Calculated properties

Formula; Symmetry; System; Theory; Remark; Result
CrInO₃; No. 62; -; vdW-DF2; "not the ground state; doubtful: it includes the strain energy of another functional's geometry"; E_form -1.9 eV per atom
(100)-oriented strontium lanthanum gallate surface; No. 107; thickness t = 3.8 Å; r2SCAN; -; VBM depth below vacuum 4.7 eV